Simulation summary

formula  space group  system  theory  remark  result
As4MgSn2Zn  No. 82  +2% biaxial strain in the (100) plane  DFT (PBEsol)  -  cell volume per atom 27 A^3/atom
NOP  No. 81  -  LAK  doubtful: it includes the strain energy of another functional's geometry  ΔE (vs. I212121 phase) 110.2 meV per atom
KNaCd2BiAs  Imm2  -  PET-OMat-S (machine-learned potential)  -  Voigt–Reuss–Hill shear modulus 7.87 GPa; Young's modulus (Voigt–Reuss–Hill average) 20.54 GPa; highest Gamma-point phonon wavenumber of the calculated cell 154.9 1/cm; enthalpy of mixing ΔH_mix from the P4mm end members KNaCd2Bi2 and KNaCd2As2 16.86 meV per atom; VRH Poisson's ratio 0.304; longitudinal acoustic velocity (polycrystalline average) 2.329 km/s
Ag2AuF6Ga  No. 12  -  r²SCAN+SOC  -  ΔEf -1.8 eV per atom